Simulation summary

At the RPBE level, Ir segregated at the Σ5 (310)[001] symmetric tilt grain boundary in bcc Mo (one solute per 0.78 nm² of boundary area) (remark: only its sign in r2SCAN was checked against measurements) shows a Rice-Wang change in the work of separation per solute atom (negative if embrittling) (solute at its most stable site on either fracture surface) of -0.33 eV.

At the hybrid DFT (HSE06) level, a Cu atom occupying an Al lattice site (CuAl) in alpha-aluminum oxide (overall spin moment 2 μB when the defect charge is 0, 1 μB when it is -1) (remark: such values missed their lab check) shows an emission width at 0 K (electron capture at charge 0) of 0.71 eV and an emission width at 0 K (hole capture at charge -1) of 0.66 eV.